Relaxed structures from a DFT study of the gas-phase protolysis NbF5 + CH3C(O)OH → Nb(CH3C(O)O)F4 + HF

They can include metastable forms and fragments. Learned potentials proposed many of the starting structures.

A free molecule (2 C, 4 F, 3 H, 1 Nb and 2 O atoms, singlet), relaxed in ωB97X-D3(BJ):
12
pbc="F F F"
Nb -0.693 -0.853 1.424
C 0.862 1.048 -1.75
H 1.205 0.33 -2.506
H 0.048 1.652 -2.184
H 1.669 1.723 -1.439
C 0.308 0.329 -0.569
O 0.3 0.846 0.598
O -0.219 -0.829 -0.662
F -0.757 -0.186 3.137
F -1.472 -2.516 1.36
F 1.019 -1.555 1.662
F -2.271 0.012 0.93

The reactants' complex (2 C, 5 F, 4 H, 1 Nb and 2 O atoms, singlet), relaxed in ωB97X-D3(BJ):
14
pbc="F F F"
Nb -1.847 0.75 -0.628
F -1.824 1.569 1.049
F -2.019 -0.938 0.318
F -1.28 2.309 -1.449
F -1.365 -0.265 -2.121
F -3.641 0.902 -0.976
C 2.442 -0.338 0.473
H 2.854 -0.776 -0.45
H 2.74 0.716 0.519
H 2.828 -0.903 1.331
C 0.953 -0.44 0.395
O 0.278 0.445 -0.152
O 0.434 -1.522 0.908
H -0.552 -1.508 0.782
